Calculated properties

* Tl2Ni3Se4 (Fmmm), +1.2% shear strain between [010] and [100]: BEEF-vdW ΔE vs. the undeformed cell 0.117 meV/atom, shear stress 0.137 GPa
* CdS (Cmcm): PET-OMat-S (machine-learned potential) (remark: doubtful: it includes the strain energy of another functional's geometry) heat of formation -0.40 eV atom⁻¹; vs observed: CdS (hexagonal, P63mc): formation enthalpy -161.9 kJ/mol, or -0.839 eV/atom
* La₂Se₂HF (No. 187): r²SCAN average electron effective mass 0.44 m0
* AlB2-type chromium diboride, under biaxial strain of +3% in the (0001) plane, other dimensions fixed: r²SCAN net magnetic moment μ 0.71 Bohr magnetons per atom
* Sc₄GeSe₃ (No. 65): r²SCAN density of states within about 0.2 eV of the Fermi energy 0.434 states/eV per atom, polycrystalline shear modulus in the Voigt-Reuss-Hill approximation 54.47 GPa, Hill Young's modulus E_H 134.2 GPa, ν (Hill average) 0.232, speed of sound (longitudinal, polycrystalline) 5.630 km/s, transverse acoustic velocity v_T in polycrystalline form 3.326 km/s
* BeMgHgSe₃ (beryllium magnesium mercury selenide) (No. 8): HSE06 computed E_g^dir 2.135 eV
* ScInGaTiO6 (R3), on the lattice of ScInGaCrO6: PBEsol density of states within about 0.2 eV of the Fermi energy 0.448 states/eV per atom, spin polarization near the Fermi level 81.31 %, maximum local spin moment 0.481 μ_B
* Np-Rh-Sn compound Np₂Rh₂Sn (No. 127), +3% strain along [001], no Poisson relaxation: PBEsol computed band gap E_g 0.00 eV
* HfNi7 (P-6m2): vdW-DF2 (remark: doubtful: it includes the strain energy of another functional's geometry) heat of formation -0.12 eV atom⁻¹
* Rb₂KNF₆ (No. 225): r²SCAN heat of formation -1.70 eV atom⁻¹
* GdLaO3 (P63/mmc): r²SCAN volume 17.4 Å^3/atom
* GaInO₃ (gallium indium oxide) (No. 10): GAM heat of formation -1.40 eV atom⁻¹